{"formula": "SiO2 on 4H-SiC(11-20)", "case": "Si atom (bonded to 4 C at 1.78 to 1.90 Å; bonded to the added C; 5.1 Å into the 4H-SiC from the interface) at interstitial C (charge 0; spin moment 2 μB; 6.4 Å into the 4H-SiC from the interface) in a stack", "xc": "PBEsol ΔSCF on HSE06 geometries", "remark": "atoms' shifts narrowly missed their lab check; one small model of the interface; the mean of any spin-split line; the frozen core made Si's shifts 12% too large in test molecules", "Si 2p core-level shift relative to the same atom in the defect-free structure [eV]": -0.35}
{"formula": "near-interface oxygen vacancy in a-SiO2/a-InGaZnO4, structural model 2", "case": "5.5 Å into the amorphous InGaZnO4 from interface 2, at a site bonded to 3 Ga + 1 In", "xc": "r²SCAN", "remark": "one site in one model; shallow levels aren't counted; a lower structure may be missing", "thermodynamically stable charge state for all Fermi levels in the gap of amorphous InGaZnO4 [e]": 2}
{"formula": "amorphous Ga2O3", "case": "Ga atom (neighbours O at 1.86, 1.88 and 1.88 Å; nearest metal Ga at 3.08 Å; 1.76 Å from the defect) with the most spin in its sphere at an O vacancy (charge +1; the missing O was bonded to 4 Ga; nearest metals Ga at 1.8 Å, Ga at 2.2 Å, Ga at 2.2 Å, Ga at 2.3 Å and Ga at 3.4 Å)", "xc": "HSE06 on r2SCAN geometries", "remark": "not checked against measurements; a learned potential made the glass; this method's Ga and In couplings were 30 to 70% too small in two measured radicals; the isotropic part lacks core polarization; this form is never the stable one in HSE06", "Fermi contact term of the ⁶⁹Ga nucleus [MHz]": 3014, "⁶⁹Ga hyperfine tensor principal component with the smallest absolute value [MHz]": 2932, "⁶⁹Ga hyperfine principal value (intermediate in magnitude) [MHz]": 2933, "principal ⁶⁹Ga HFCC (largest in magnitude) [MHz]": 3177}
{"formula": "aqueous [Al(C4H4O6)(H2O)4]⁺", "case": "octahedral, singlet, ligand bound by 1 alcohol O and 1 carboxyl O, protonated at alcohol O and carboxyl O; ligand, in any protonation state: L-tartrate", "xc": "B3LYP-D4/C-PCM with no outer waters", "O-H bond distance (most positive H) [Å]": 0.972, "zero point energy E_ZP [kJ/mol]": 511.0, "number of atoms coordinated to Al": 6}
{"formula": "N in place of one Ti atom 1.0 Å below the Si-terminated C49-TiSi2(021) surface", "case": "axes a < c < b, N relaxes off the site", "xc": "BEEF-vdW on rescaled rev-vdW-DF2 geometries", "remark": "the same calculation in rev-vdW-DF2 missed its lab check on pure metals; the real surface would probably be partly covered by its own adatoms; metastable, as a structure with a displaced host atom lies lower", "ΔE_sub (N from NH3(g) − 3/2 H2(g), Ti to Ti(s)) [eV]": 2.47, "E_seg (vs. equivalent site 4.5 Å deep, negative when this site is preferred) [eV]": -1.50}
{"formula": "clean Ru(0001) surface", "case": "C atom (in C6H18HfN3; bonded to 3 H and N; C-N 1.45 Å; one of 5 alike) of the adsorbed product of the step Hf(NMe2)4 → Hf(NMe2)3* + NMe2*, coverage 0.99 per nm²", "xc": "r2SCAN ΔSCF on r2SCAN+rVV10 geometries", "remark": "not checked against measurements; the product may have lower forms", "initial-state term of the carbon 1s core-level shift (CLS) after adding the adsorbate-free surface's work function, taking carbon bonded to 3 H and N in an isolated Hf[N(CH₃)₂]₄ molecule as zero [eV]": 1.95}
{"formula": "the bcc W(110) / CsCl-type IrAl(110) junction", "case": "listed from the bottom up, matched at 4:2 surface cells, strained by up to 2.9%, close-packed rows parallel", "xc": "PBEsol + spin-orbit coupling + Landauer transport", "remark": "the same calculation in r2SCAN missed its lab check on sharp joins of pure metals; an idealized interface", "AR [fΩ m²]": 11.0, "mean probability of electron backscattering into the lower W for incidence from that side [%]": 91.0, "averaged electron reflection probability from the overlying IrAl side [%]": 74.3, "area-normalised Landauer conductance, G/A [×10¹⁵ S/m²]": 0.07546}
{"formula": "α-quartz SiO2", "case": "complex of Si-site Sn and the O self-interstitial, charge 0, atom: Sn with 5 O at 1.92 to 2.39 Å, part of the defect", "xc": "r2SCAN ΔSCF", "remark": "such values missed their lab check, which had only other elements", "ΔE_B(Sn 3d) relative to Sn_Si (q = 0) [eV]": 0.05, "initial-state component of the Sn 3d XPS chemical shift, referenced to tin substituting for silicon in the 0 charge state [eV]": 0.10, "final-state contribution to the Sn 3d core-level shift relative to Sn on the Si site in charge state 0 [eV]": -0.05}
{"formula": "As in place of one Al atom 2.7 Å below the Al-terminated γ-TiAl(110) surface", "case": "indices of the four-atom cell", "xc": "r2SCAN+rVV10 on rescaled rev-vdW-DF2 geometries", "remark": "the same calculation in rev-vdW-DF2 missed its lab check on pure metals; the slab may have a lower magnetic state", "ΔE_sub (As from AsH3(g) − 3/2 H2(g), Al to Al(s)) [eV]": -0.87, "E_seg (vs. equivalent site 5.5 Å deep, negative when this site is preferred) [eV]": 0.11}
{"formula": "gaseous GaMe2(NiPr2)", "xc": "PBE0-D3(BJ)", "distance from the central Ga to the ligand C atom [Å]": 1.961, "distance from the central Ga to the ligand N atom [Å]": 1.829, "IAO partial charge of the central Ga atom [e]": 0.86, "QTAIM charge on the central Ga [e]": 1.40}
{"formula": "Cu2GeS3", "sg": "Imm2", "case": "r2SCAN structure, axes a < c < b", "xc": "r2SCAN + Boltzmann transport with a constant mean free path", "remark": "not checked against measurements; its Fermi surface is small, so slight doping could change this greatly; it has a gap, or nearly one, in some functional, so may be no metal", "transverse orbital magnetoresistance Δρ/ρ at Bλ = 100 T nm (averaged over three axes) [%]": 4.1, "transverse orbital magnetoresistance Δρ/ρ at Bλ = 1000 T nm (averaged over three axes) [%]": 190, "orbital Δρ/ρ (B ∥ I, three-axis average, Bℓ = 100 T nm) [%]": 0.20, "orbital Δρ/ρ (B ∥ I, three-axis average, Bℓ = 1000 T nm) [%]": 2.1}
{"formula": "Y,Nb-codoped polar orthorhombic ZrO2 (Pca2₁) with 6.25% Y and 6.25% Nb on the cation sites", "case": "(001) film at -2% biaxial strain, one quasi-random Zr28Y2Nb2O64 cell, single domain, axis 1 the long one and 3 along the polarization as counted from fluorite", "xc": "LDA", "remark": "not checked against measurements", "d33,f (clamped film, out-of-plane) [pm/V]": -3.11}